rhombohedral BaO3Ti (R3m, No. 160), Ru_Ti
functional: HSE06
nearest-neighbor Ru-O distance (charge state +4): 1.83 Å
Ru displacement from the ideal lattice site, charge state +4: 0.18 Å
nearest-neighbor Ru-O distance (charge state +3): 1.82 Å
Ru displacement from the ideal lattice site, charge state +3: 0.18 Å
nearest-neighbor Ru-O distance (charge state +2): 1.86 Å
Ru displacement from the ideal lattice site, charge state +2: 0.17 Å

O6Pb2TiZr (R3m, No. 160), Ru_Zr
functional: DD-RSH-CAM
nearest-neighbor Ru-O distance (charge state +4): 1.71 Å
Ru displacement from the ideal lattice site, charge state +4: 0.27 Å
nearest-neighbor Ru-O distance (charge state +2): 1.82 Å
Ru displacement from the ideal lattice site, charge state +2: 0.25 Å
nearest-neighbor Ru-O distance (charge state +1): 1.85 Å
Ru displacement from the ideal lattice site, charge state +1: 0.19 Å